Compound, Space group, System, Method, Remark, Result, expt.
orthorhombic Sr3CaO4, "Cmmm, no. 65", "(201) surface plane, top layer Sr3CaO4, then Sr3CaO4", r²SCAN, -, calculated electronic band gap of the surface 3.02 eV, -
rhombohedral Ba4Nb2TeO12, "R3m, no. 160", "titanium on the niobium site, 3a (0, 0, 0.29)", DD-RSH-CAM, further charges may be stable, (+1/−1) transition level above the valence band 1.68 eV; (+1/−1) transition level below the conduction band 3.98 eV, -
monoclinic ZnBe2Se3, "Cc, no. 9", "zinc-on-selenium antisite, 4a (0.1, 0.42, 0.37)", r2SCAN with HSE06 band edges, further charges may be stable, (+2/+1) double donor level above the valence band 1.32 eV; (+2/+1) double donor level below the conduction band 2.21 eV; (+1/0) donor level above the valence band 1.90 eV; donor ionization energy (+1/0) 1.64 eV; acceptor ionization energy (0/−1) 2.44 eV; (0/−1) acceptor level below the conduction band 1.10 eV, -
AgBi2Se3Cl, P21/m, "V on Bi's site, site 2e at 0.53 0.25 0.34, in the growth that favours it most", r2SCAN+rVV10 with HSE06 band edges, -, defect formation energy at mid-gap 1.29 eV, -
α-quartz GeO2, -, hafnium-hafnium pair (Hf_Ge–Hf_Ge), HSE06, shallow levels aren't counted, maximum stable charge 1 e; lowest stable charge state q_min 0 e, -
monoclinic HfO2, -, indium-barium pair (In_Hf–Ba_Hf), PBE0, the host may rearrange around Ba_Hf–In_Hf(-1); the host may rearrange around Ba_Hf(0), pair binding energy (energy released on pairing) for (Ba_Hf-In_Hf)^-1 from Ba_Hf^0 + In_Hf^-1 0.92 eV, -
SmPt4In, F-43m, "(111) surface, ending in In over Pt and, on the other side, ending in 3 Pt over Sm", r²SCAN, -, mean surface excess energy per unit area 1.42 J/m^2; tensile surface stress averaged over both faces and all in-plane directions 1.4 N/m, -
hexagonal Ni2HfSb, "P63/mmc, no. 194", Si in dilute solid solution, r²SCAN, it replaces Sb, heat of solution ΔH_sol at the solubility limit 0.41 eV; solute misfit volume -7.9 Å³ per solute atom, -
orthorhombic La2Pt3Ge, "Pmm2, no. 25", "(111) surface plane, top layer PtGe, then 2 La", r²SCAN, -, work function Φ 3.44 eV, -
triclinic NbS2Br2, "P-1, no. 2", -, HSE06, -, calculated electronic band gap of a single layer 2.62 eV, -
tetragonal Nb5Ga3, "I4/mcm, no. 140", "(101) surface plane, top layer Nb, then Ga", r²SCAN, -, out-of-plane displacement of outer niobium atoms (positive away from the slab centre) -0.41 Å, -
cubic Al8SbAs7, "F-43m, no. 216", "aluminum-site vacancy, 16e Wyckoff site, (x, y, z) = (0.13, 0.13, 0.13)", HSE06, further charges may be stable, ZPL (h⁺ capture at q = -2) 1.01 eV; Franck–Condon relaxation energy on hole trapping by the -2 charge state 0.19 eV; mean phonon energy Eph for capture of a hole by the -2 charge state 29 meV; lower bound to the Huang-Rhys S factor for hole capture at a centre in charge state -2 6.3; classical barrier for nonradiative hole capture in charge state -2 0.91 eV; luminescence peak if a centre of charge -2 captures a hole radiatively 0.82 eV, -
cubic Ba2CaSeO6, "Fm-3m, no. 225", "(110) surface plane, top layer 2 O, then Ba2CaSeO2, from the bulk band edges", HSE06, -, electron affinity 2.43 eV, -
monoclinic Ba2Ni2ClF7, "P21/m, no. 11", "(100) surface plane, top layer 2 F, then 2 F and Ba, from the bulk band edges", r2SCAN+U, -, ionization potential 6.94 eV, -
orthorhombic SbAsSe3, "Pnma, no. 62", "tellurium on the antimony site, Δμ at the growth limit of lowest defect ΔHf", r2SCAN+rVV10 with HSE06 band edges, -, "E_f(q = +1, EF = E_VBM) -0.12 eV; E_f(q = 0, EF = E_VBM) 0.68 eV; E_f(q = -1, EF = E_VBM) 1.15 eV", -
monoclinic AgInAl4Te8, "C2, no. 5", "(001) surface plane, top layer Te, then Al, Te, Te and InAl, from the bulk band edges", r2SCAN+rVV10, -, electron affinity 4.35 eV, -
reidite (ZrSiO4), -, "native silicon interstitial, Δμ at the growth limit of lowest defect ΔHf", r2SCAN with HSE06 band edges, further charges may be stable, defect formation energy at mid-gap 2.27 eV, -
CuGa0.5B0.5S2, "I-42d, no. 122", random substitutional alloy, r²SCAN, -, formation energy -0.55 eV per atom, -
Cu2MgGeTe4, I-42m, "(110) surface, ending in Te over 2 Cu, from the bulk band edges", r2SCAN+rVV10, -, electron affinity 5.00 eV, -
kesterite Cu2ZnSnSe4, I-4, Sn on Zn's site, r2SCAN with HSE06 band edges, further charges may be stable, (+2/+1) double donor level above the valence band 0.52 eV; (+2/+1) double donor level below the conduction band 0.26 eV, -
monoclinic CdZnSe2, "Cm, no. 8", -, r2SCAN+rVV10, -, formation energy -0.77 eV per atom, -
α-Si3N4, "P31c, no. 159", "gallium on the silicon site, Wyckoff 6c, x = 0.09, y = 0.83, z = 0.29", r2SCAN with HSE06 band edges, further charges may be stable, "spectral width of the emission at T = 300 K (e⁻ capture, initial q = 0) 0.63 eV", -
hexagonal Rh2Al5, "P63/mmc, no. 194", Cu in dilute solid solution, r²SCAN, it replaces Rh; with a chemical potential of -2.72 eV for the replaced atom, enthalpy of solution from the pure element -0.36 eV, -
α-GaN, -, iron on the gallium site, DD-RSH-CAM, -, (+1/0) donor level above the valence band 0.17 eV; donor ionization energy (+1/0) 3.46 eV; acceptor ionization energy (0/−1) 3.32 eV; (0/−1) acceptor level below the conduction band 0.31 eV, "GaN (P63mc): defect level below the conduction band 0.58 eV (for Fe, acceptor, Ga site, trap E3, DLTS activation energy), defect level below the conduction band 0.5 eV (for Fe, acceptor-like trap, approximate)"